BEEF-vdW gives Cd5 Mg1 S4 Se2 [Pmm2] a heat of formation of -0.8 eV atom⁻¹. DFT-r2SCAN gives Co3 Ge4 La2 Mn1 [C222] a DOS within ~0.4 eV of EF of 0.713 states/eV per atom, a spin polarization around the Fermi energy of -18.61 %, a maximum zone-centre vibrational frequency of the computational cell of 268.9 cm^-1 and a largest single-site spin moment (m_max) of 3.757 μ_B.